When Mg-site C in rutile F2Mg [P42/mnm, tetragonal] is calculated with DD-RSH-CAM, the highest stable charge is 2 e and the lowest stable charge is -4 e.
When Sb-site I in zinc-blende InSb [F-43m, cubic] is calculated with DFT-HSE06 (remark: this method missed its lab check), the highest stable charge is 2 e and the lowest stable charge is 0.00 e.
When O-site Si in rutile GeO2 is calculated with r2SCAN with HSE06 band edges (remark: a further charge may be stable), the highest stable charge is 6 e.
We ran DFT-HSE06 on Mg-site Cu in ordered Mg0.5Zn0.5Se [P-4m2, tetragonal] (alloy with an ordered atomic arrangement) (remark: a charge may not be stable; this method missed its lab check) and found that its highest stable charge is 1 e.
We ran r2SCAN with HSE06 band edges on Ga-site Re in luzonite-type Ga0.75Al0.25As (alloy with an ordered atomic arrangement) (remark: a charge may not be stable) and found that its highest stable charge is 2 e and its lowest stable charge is -1 e.
When an interstitial Cl atom in bixbyite La2O3 is calculated with DD-RSH-CAM (remark: a lower state may be missing; a further charge may be stable; this method missed its lab check), the highest stable charge is 1 e.
We ran r2SCAN with HSE06 band edges on an interstitial Co atom in ordered Ga0.25Al0.75P [P-43m, cubic] (alloy with an ordered atomic arrangement) (remark: a lower state may be missing) and found that its highest stable charge is 1 e and its lowest stable charge is -1 e.
When Mg-site Cr in ordered Mg0.25Zn0.75Se [P-43m, cubic] (alloy with an ordered atomic arrangement) is calculated with DFT-HSE06 (remark: this method missed its lab check), the highest stable charge is 1 e and the lowest stable charge is -1 e.